La₂Ir₃CuAl₄ in C222, neutral interstitial Al, 30 atoms per supercell, pure elements as reference by hybrid DFT (HSE06) (remark: doubtful: it includes the strain energy of another functional's geometry) → formation energy E_f 1.2 eV
Nb₃Hf₃GeSi₂ in P6̄2m by DFT (r2SCAN) → formation energy per atom -0.6 eV/atom
MnCo (100) surface in Pmma, 11.6 Å thick by v2-sregTM → theoretical bandgap energy 0.0 eV
LiCu2AgCl4 in I-4 by DFT-PBEsol → hole effective mass mh* harmonically averaged over directions 1.730 m_0, median photon energy hν for optical transitions 7.597 eV, alloy formation enthalpy from the I4̄2m parent compounds LiAg₃Cl₄ and LiCu₃Cl₄ 2.572 meV per atom